First-principles data

compound, system, functional, remark, segregation energy from a substitutional site in bulk Au (negative if bound) [eV]
Pb-doped Σ9 (221)[1-10] symmetric tilt grain boundary of fcc Au, "Au-site substitution at the site of greatest compression, GB area per solute 0.77 nm²", r²SCAN, this method missed its lab check, -0.06